At the SOGGA11 level, PbHgCs2Se4 in I-4 shows a lowest zone-center optical phonon frequency (negative if imaginary) of 25.87 cm-1.